Simulation summary

rhodium aluminide in Pm-3m, dissolved Zr, chemical-potential range limited by precipitation of the pure elements or by vacancies forming spontaneously, without other compounds as competing phases | RPBE on r²SCAN geometries (remark: the same calculation in r2SCAN missed its lab check; may not be converged with the cell's size; this route is in doubt) | equilibrium Ea for Rh-vacancy-assisted diffusion from the ground-state site, Rh-rich: 8.49 eV | Q (V_Rh mechanism, equilibrium, Al-rich, from the most stable site): 3.73 eV